Formula & Space group & Theory & D(E) averaged from about 0.4 eV below to about 0.4 eV above E$_{F}$ [states/eV per atom] \\
\hline
intermetallic HfNiGa & P-62m, #189 & r2SCAN meta-GGA & 0.350 \\